Simulation summary

BaCa10Sr2 in Fmmm / r2SCAN meta-GGA / magnetization M: 0.0 Bohr magnetons per atom
AuF4Sr in I4/mcm / r2SCAN meta-GGA / magnetization M: 0.0 Bohr magnetons per atom
Cl4NpS4 in C2/m / r2SCAN+rVV10 / magnetization M: 0.3 Bohr magnetons per atom
InOY3 in P1 / r2SCAN+rVV10 / magnetization M: 0.2 Bohr magnetons per atom
NaO6Si2Ti in P-1 / r2SCAN+U / magnetization M: 0.0 Bohr magnetons per atom
In3Ti5 in Fmmm / r2SCAN meta-GGA / magnetization M: 0.0 Bohr magnetons per atom
Fe2ScZr in Fm-3m / r2SCAN meta-GGA / magnetization M: 0.0 Bohr magnetons per atom
BiHf6In in Pm-3 / r2SCAN meta-GGA / magnetization M: 0.1 Bohr magnetons per atom